Computed values

| Compound | System | Functional | Energy difference ΔE with respect to the unstrained lattice [meV/atom] | Axial stress under uniaxial loading (tensile positive) [GPa] |
|---|---|---|---|---|
| fluorite-type CoSi2 | -3% uniaxial deformation along [111], cell otherwise fixed | CHGNet 0.3.0 (machine-learned potential) | 7.989 | -7.332 |